First-principles data

1. HgZn3S3Se (P3m1), +3% uniaxial strain along [1-100], other dimensions held: DFT-HSE06 computed VBM–CBM gap 1.88 eV
2. Ga3InP3Sb (Pmm2), under uniaxial strain of +2.4% in the [100] direction, other dimensions fixed: DFT-PBE computed VBM–CBM gap 0.00 eV
3. Fe2PdPt (Cmcm): optB88-vdW computed VBM–CBM gap 0.00 eV
4. Pt2Ni2SiGe3 (Pm), -3% biaxial strain in the (001) plane: DFT-PBE computed VBM–CBM gap 0.00 eV